{"compound": "Mo(CH3C(O)CC(CH3)O)(acac) adsorbed on Mo(110)", "system": "acac: acetylacetonate", "method": "optB88-vdW//rev-vdW-DF2", "remark": "the same calculation in rev-vdW-DF2 missed its lab check", "formation energy (against Mo(s), CH4(g), H2O(g) and H2(g)) [eV]": 5.34}
{"compound": "the gas-phase dissociation RuO2Cl2 → RuO2Cl + Cl", "method": "B2GP-PLYP-D3(BJ)//ωB97X-D3(BJ)", "remark": "not checked against measurements", "bond dissociation energy at 0 K [eV]": 2.49}
{"compound": "capture of a free electron by vapor-phase ZnCl2(NH3) with dissociation to ZnCl2⁻ + NH3", "method": "B2GP-PLYP-D3(BJ)//ωB97X-D3(BJ)", "remark": "not checked against measurements", "thermochemical threshold energy at 0 K [eV]": -0.23}
{"compound": "gaseous GeCl3(OMe)", "system": "name: trichloro(methoxy)germane", "method": "ωB97X-D3(BJ)", "shortest Ge-Cl distance (center to ligand) [Å]": 2.102, "longest Ge-Cl distance (center to ligand) [Å]": 2.119, "Ge-O distance [Å]": 1.740, "smallest Cl-Ge-Cl angle [degrees]": 108, "largest Cl-Ge-Cl angle [degrees]": 110, "smallest Cl-Ge-O angle [degrees]": 107}
{"compound": "BH2Cl on Ir(111)", "method": "r2SCAN+rVV10//rev-vdW-DF2", "remark": "the same calculation in rev-vdW-DF2 missed its lab check on binding energies", "harmonic free energy of adsorption at 10 Pa (200 °C) [eV]": -1.20, "harmonic free energy of adsorption at 10 Pa (300 °C) [eV]": -0.94, "harmonic free energy of adsorption at 10 Pa (400 °C) [eV]": -0.69}
{"compound": "amorphous InGaZnO4 quenched at 3 K/ps", "system": "O atom (bonded to 3 In at 2.06 to 2.10 Å), defect-free quenched configuration #7", "method": "r²SCAN", "remark": "such values missed their lab check; a learned potential made the glass", "quadrupole coupling C_Q of ¹⁷O [MHz]": 4.72, "field-gradient asymmetry η": 0.78}
{"compound": "single gas-phase pair of neutral Li and W atoms", "system": "lowest-energy state found, zero impact parameter, as a function of c.m. collision energy", "method": "scalar-relativistic CCSD(T)", "remark": "not checked against measurements; lacks spin-orbit coupling, which matters here; less sure, as one determinant describes the pair poorly", "distance of closest approach (at 1 eV) [Å]": 1.749, "distance of closest approach (at 3 eV) [Å]": 1.581}
{"compound": "vacant O site near the boundary between Al2O3 and Al0.25Ga0.75N(0001)", "system": "a-Al2O3/Al0.25Ga0.75N(0001) Ga-face, interface 1, 0.8 Å into the a-Al2O3", "method": "TASK", "remark": "one site in one model; a nearby site is lower; a lower state of another sort isn't counted; a lower structure may be missing; the same calculation in HSE06 missed its lab check", "transition level above valence band of Al0.25Ga0.75N (+2/0) [eV]": 1.86}
{"compound": "clean (100) surface of silicon with p(2×2) ordering of buckled dimers", "system": "C atom (in C4H13N2Si; bonded to 3 H and N; C-N 1.49 Å; one of 3 alike) of reacted SiH(NMe2)3 (split into C4H13N2Si (on Si) and C2H6N (on Si)), adsorbate coverage of 0.85 per nm²", "method": "r2SCAN+rVV10", "remark": "other products may be lower", "bond length C-H [Å]": 1.09, "height above the adsorbate-free surface's top heavy atom [Å]": 2.4}
{"compound": "AlMe2Cl adsorbed on β-Si3N4(10-10) with 4.5 NH2 and 4.5 NH per nm²", "system": "undissociated, 0.76 molecules/nm²", "method": "rev-vdW-DF2//r2SCAN+rVV10", "remark": "not checked against measurements", "adsorption energy (against half a free [AlMe2Cl]2 molecule) [eV]": -1.17}
{"compound": "amorphous InGaZnO_x (In/Ga/Zn molar ratio 2/3/1)", "system": "O atom (bonded to 2 Ga and 1 Zn; 2.67 Å from the defect) at an O vacancy holding one H (charge -1; as H on metal; the missing O was bonded to 1 In and 2 Ga; nearest metals Ga at 1.8 Å, Ga at 1.8 Å, In at 2.1 Å, Ga at 3.6 Å and Ga at 3.6 Å)", "method": "LAK on r2SCAN geometries", "remark": "such values missed their lab check; a learned potential made the glass; it may ionize in a larger cell; metals trap two of the electrons, and in HSE06 such forms are almost never as stable as charge +1", "quadrupole coupling C_Q of ¹⁷O [MHz]": 5.37}
{"compound": "amorphous Zr2Al2O7", "system": "reaction Zr-O + H2O → Zr-OH + H-O of one molecule with one Zr-O bond, at one 1.97 Å bond picked for a low product, with the attacked Zr bonded to 6 O, and the leaving O to 3 Zr at angles of 104° and 146° to the bond, before the molecule comes", "method": "r2SCAN+rVV10", "remark": "a learned potential made the glass", "Bader charge of the attacked Zr [e]": 2.61, "Bader charge of the leaving O [e]": -1.28}
{"compound": "a random fcc Ag0.917Sn0.083 alloy", "method": "r²SCAN", "lattice constant a [Å]": 4.147, "mean Ag-Ag bond length [Å]": 2.926, "mean Ag-Sn bond length [Å]": 2.965, "mean Sn-Sn bond length [Å]": 3.074}
{"compound": "amorphous phase of ZrO2", "system": "one Ne atom, at one supercell's bottleneck, ringed by 4 Zr and 4 O atoms and centred 1.56 Å from the nearest atom of the empty host, with a closest Ne–O contact of 2.07 Å", "method": "r2SCAN+rVV10", "remark": "a learned potential made the glass", "length of the hop over the barrier [Å]": 5.1, "largest net move of an atom of the glass in the hop over the barrier [Å]": 0.3, "barrier of that single hop from its shallower side (at coarser settings) [eV]": 1.37, "barrier of that single hop from its deeper side (at coarser settings) [eV]": 2.28}
{"compound": "α-Al2O3", "system": "As in an interstitial position, charge state +3, free-carrier scattering neglected, defect concentration 1 × 10²⁰ cm⁻³, T = 300 K, RTA", "method": "r2SCAN + T-matrix and Boltzmann transport", "remark": "this method missed its lab check on dopants that give free carriers; the defect's scattering is probably a little low", "phonon frequency (below which 50% of the heat is carried) [THz]": 3.5, "phonon mean free path (below which 50% of the heat is carried) [nm]": 72}
{"compound": "Al3Sc", "space_group": "Pm-3m", "system": "Pd on Sc's site at the superlattice intrinsic stacking fault on (111), with a shift of 1/3[-1-12]", "method": "RPBE on r2SCAN geometries", "remark": "not checked against measurements; the reference site may not be converged; a lower structure may be missing", "segregation energy (on the site nearest the fault plane, negative if bound) [eV]": -0.327}